Calculated properties

Task: estimate the r2SCAN with HSE06 band edges result for a B$_{\mathrm{i}}$ center in monoclinic ordered Sc$_{0.125}$Al$_{0.875}$N in Cm (chemically ordered alloy) (remark: a lower state may be missing; an unsure finite-size correction; such peaks were too low in GaN).
Answer: emission peak if radiative (electron capture at charge +3) 2.05 eV

Q: What does r²SCAN give for H_i defect in amorphous In-Zn oxide, cation ratio In:Zn = 1:3 (charge -1, H coordinated by 2 Zn (1.71 Å, 1.72 Å), nearest-neighbour O of H at 2.33 Å) (remark: a learned potential made the glass; this method's wavenumbers just missed their lab check)?
A: The highest harmonic wavenumber of H is 1550 cm-1 and the Bader charge of H is -0.45 e.

Task: estimate the rev-vdW-DF2//r2SCAN+rVV10 result for the reaction HCl(g) → HCl(surface, split or whole) on NH$_2$/NH-terminated a-Si$_3$N$_4$ with 3.4 HCl/nm² adsorbed (rearranged structure) (1.16 nm² supercell) (remark: not checked against measurements; a rebuilt layer, which a real surface needn't reach; its edge-sharing tetrahedra may be unusually reactive; one patch of a glass that a learned potential made).
Answer: mean reaction energy (from zero up to this coverage) -1.61 eV and mean reaction energy (from 1.7 per nm² up to this coverage) -1.48 eV

Task: estimate the PBEsol on r2SCAN+rVV10 geometries result for TiO$_2$ (anatase, 8 f.u. cell, 1 Si in place of Ti) (film orientation: (001), biaxial strain: -2%, space group: P-42m, axes: ideal anatase cell with a ≤ b) (remark: this method missed its lab check; its symmetry isn't settled).
Answer: optical permittivity along a 6.35, optical permittivity along b 6.35 and optical permittivity along c 5.93

Task: estimate the HSE06 on r2SCAN geometries result for an O atom (bonded to 2 In, 1 Ga and 1 Zn; 3.11 Å from the defect) at an O vacancy holding one H (charge +1; as H on metal; the missing O was bonded to 1 In, 1 Ga and 1 Zn; nearest metals Zn at 1.9 Å, Ga at 2.0 Å, In at 2.2 Å, Ga at 2.6 Å and Ga at 2.9 Å) in a-InGaZnO$_4$ (remark: such values missed their lab check; a learned potential made the glass).
Answer: quadrupole coupling C_Q of ¹⁷O -1.77 MHz

Q: What does ωB97M-V/SMD//B3LYP-D4 give for the aqueous cleavage of the Si-N bond of Si(OH)2F-NHSiH3 (a cluster model of silicon nitride) by water (helped by H3PO4) (3 further explicit waters, etchant at 1 mol/L, an alternative to the lowest path found, associative path) (remark: this method missed its lab check; ωB97M-V's Si-N barriers are far below those from measured etch rates)?
A: The Gibbs energy barrier at 25 °C (largest rise from the reactants or any minimum reached first) is 50.4 kJ/mol.

Task: estimate the scalar-relativistic Hartree-Fock result for the rubidium–molybdenum neutral-atom pair in isolation (most stable electronic state found, E = 0 for the dissociated atoms) (remark: not checked against measurements).
Answer: interaction energy (0.8 Å apart) 488.4 eV, interaction energy (0.9 Å apart) 316.1 eV, interaction energy (1 Å apart) 207.5 eV, interaction energy (1.1 Å apart) 137.5 eV, interaction energy (1.2 Å apart) 92.51 eV and interaction energy (1.3 Å apart) 63.19 eV

Task: estimate the PBEsol on r2SCAN+rVV10 geometries result for a polar o-phase (Pca21) HfO$_2$ (001) film with 6 layers of metal ions and vacuum on both sides (bulk polarization along c, 1×2 supercell, OH⁻ on the positive termination and H⁺ on the negative one, each at a coverage of 2 per 52 Å² cell) (remark: not checked against measurements).
Answer: surface energy (mean of both faces, relative to the crystal and free H2O at 0 K) 1.19 J/m², energy relative to the bulk monoclinic (P21/c) phase and free H2O at 0 K 384.5 meV per cation and energy of the crystal that it was cut from relative to the bulk monoclinic (P21/c) phase 60.0 meV per cation

Task: estimate the B2GP-PLYP-D3(BJ)//ωB97X-D3(BJ) result for the reaction PFCl$_2$(g) + e⁻ → PFCl⁺(g) + Cl⁻(g) + e⁻ (remark: not checked against measurements).
Answer: thermochemical threshold energy at 0 K 8.58 eV

Q: What does PBE0-D3(BJ)//ωB97X-D3(BJ) give for the oxidative addition Ir(CH$_2$CHCH$_2$)(CO)$_3$(g) + SiH$_2$Cl$_2$(g) → Ir(CH$_2$CHCH$_2$)(SiH$_2$Cl)Cl(CO)$_3$(g) (remark: the same calculation in ωB97M-V missed its lab check on transition metals' reaction enthalpies)?
A: The reaction enthalpy at 298 K is 20.9 kJ/mol.

Q: What does HSE06 on r2SCAN geometries give for an H atom (of a hydroxyl; nearest O at 0.990 and 1.69 Å; its O has Ga at 1.97 Å (which has 5 O), Ga at 1.99 Å (5 O), Zn at 2.37 Å (5 O)) at interstitial H (charge +1; as a hydroxyl; nearest metals Ga at 2.3 Å, Ga at 2.5 Å, Ga at 2.5 Å, In at 2.6 Å and Zn at 3.0 Å) in a-InGaZnO (In:Ga:Zn = 2:2:1) (remark: such values missed their lab check, which had only other elements; a learned potential made the glass)?
A: The quadrupole coupling C_Q of ²H is 0.213 MHz and the field-gradient asymmetry η is 0.03.

Task: estimate the DD-RSH-CAM result for a Re$_{\mathrm{B}}$ center in hexagonal BN (remark: spin-orbit coupling matters here, and is left out; less sure for a partly filled d or f shell).
Answer: transition level above valence band (-1/-2) 5.94 eV and transition level below conduction band (-1/-2) 0.79 eV

Task: estimate the harmonic transition-state theory on rev-vdW-DF2 result for the reaction SiI2* → SiI* + I* on Si-terminated ZrSi2(021) (axes c < a < b) (remark: this method missed its lab check on barriers).
Answer: log10 of the forward rate constant in s⁻¹ (200 °C) 12.9, log10 of the forward rate constant in s⁻¹ (300 °C) 12.8, log10 of the forward rate constant in s⁻¹ (400 °C) 12.7, log10 of the backward rate constant in s⁻¹ (300 °C, per site at unit coverages) 3.7 and log10 of the reaction probability per collision from the gas (300 °C) 0.0

Q: What does LAK + Landauer transport give for the bcc Mo Σ5 (310)[001] symmetrical tilt grain boundary containing Ta (solute in place of Mo, solute density per area 1.27 nm⁻²) (remark: the same calculation in r2SCAN missed its lab check on pure metals' clean boundaries; the solute hardly binds there; the solute's site lies off the boundary plane; may not be converged)?
A: The specific resistance added to the clean boundary's is 0.033 fΩ m², the specific resistance is 0.736 fΩ m², the mean electron reflection probability is 46.5 % and the Landauer conductance per area is 0.6322 ×10¹⁵ S/m².

Q: What does PBEsol + Boltzmann transport with a constant relaxation time give for cubic MgCu$_4$In in F-43m (r2SCAN-optimized geometry) (remark: the same calculation in r2SCAN missed its lab check on Hall coefficients for a constant mean free path; the mean Hall coefficient's sign depends on the scattering that is assumed)?
A: The ordinary weak-field Hall coefficient at 295 K (negative if electron-like) is -0.436 ×10⁻¹⁰ m³/C.

Task: estimate the r2SCAN-D4//PBE0-D3(BJ) result for the gas-phase reaction TeMe(OMe) → TeMe + OMe (remark: not checked against measurements; spin-orbit coupling is treated only roughly).
Answer: bond dissociation enthalpy at 298 K 189.8 kJ/mol

Task: estimate the transition-state theory on HSE06-D3(BJ)//r2SCAN+rVV10 result for the reaction NH3(g) → NH2* + H* (dissociative adsorption) at two neighbouring top atoms (bare Si and bare Si) on H/Si(111) surface, H-covered everywhere but the reaction site (1.15 nm² supercell) (remark: r2SCAN+rVV10 missed its lab check on barriers).
Answer: log10 of the rate constant of crossing the barrier in s⁻¹ (from the adsorbed state, 400 °C) 9.6, log10 of the rate constant of crossing the barrier in s⁻¹ (from the adsorbed state, 600 °C) 10.3, log10 of the rate constant of crossing the barrier in s⁻¹ (from the adsorbed state, 800 °C) 10.7 and log10 of the rate constant of crossing the barrier in s⁻¹ (from the adsorbed state, 1000 °C) 11.0

Q: What does PBEsol + Landauer transport give for O at the symmetric tilt GB in hcp Ru with boundary plane (11-23) and tilt axis [1-100] (solute in interstitial positions, 1.21 per nm² of boundary area) (remark: the same calculation in r2SCAN missed its lab check on pure metals' clean boundaries; may not be converged)?
A: The specific resistance added to the clean boundary's is -0.030 fΩ m², the specific resistance is 0.618 fΩ m², the mean electron reflection probability is 51.7 % and the Landauer conductance per area is 0.8364 ×10¹⁵ S/m².

Task: estimate the r2SCAN+rVV10 result for the reaction Si-O + HCl → Si-Cl + H-O of one molecule with one Si-O bond in methylated silica glass (SiCOH) with equal numbers of methyl groups and Si atoms (simulation cell Si$_{22}$C$_{22}$O$_{33}$H$_{66}$) (representative site, bond length 1.63 Å, first shell of attacked Si: 3 O + 1 C, first shell of leaving O: 2 Si at 133° to the bond, product-state value) (remark: the glass is a bond-switching model).
Answer: distance from the attacked Si to the leaving O 3.33 Å, distance from the attacked Si to the molecule's Cl 2.04 Å, distance from the molecule's Cl to the transferred H 3.25 Å and distance from the leaving O to the transferred H 0.97 Å

Q: What does HSE06 give for a H$_{\mathrm{O}}$ center in hafnon (HfSiO$_4$) (remark: the carriers may be the host's own; a further charge may be stable; this method missed its lab check)?
A: The highest stable charge is 1 e and the lowest stable charge is -1 e.

Q: What does rev-vdW-DF2 give for gaseous W(C4H6)(CO)4 (C4H6 has SMILES C=CC=C) (from the crystal with space group P-1, 2 formula units per primitive cell, hypothetical packing copied from the Cr analogue)?
A: The dipole moment is 4.32 D, the lowest harmonic wavenumber is 50 cm-1 and the mean W-C bond length is 2.195 Å.

Task: estimate the PBE0-D3(BJ)//ωB97X-D3(BJ) result for an intermediate in the gas-phase formation of TaHI$_4$ and Al(CH$_3$)$_2$I from TaI$_5$ and AlH(CH$_3$)$_2$ via ligand exchange (singlet state, after bond formation but before bond cleavage) (remark: not checked against measurements).
Answer: enthalpy at 298 K relative to the separated reactants -145.6 kJ/mol

Task: estimate the B2GP-PLYP-D3(BJ)//ωB97X-D3(BJ) result for the gas-phase dissociative electron attachment e⁻ + MoCl3(PMe3) → MoCl2(PMe3) + Cl⁻ (remark: not checked against measurements; a ground state's spin is unsure).
Answer: thermochemical threshold energy at 0 K 0.17 eV

Q: What does scalar-relativistic ωB97M-V give for the germanium–selenium neutral-atom pair in isolation (lowest electronic state found, head-on collision, vs. center-of-mass energy) (remark: not checked against measurements)?
A: The distance of closest approach (at 1000 eV) is 0.595 Å and the distance of closest approach (at 3000 eV) is 0.4143 Å.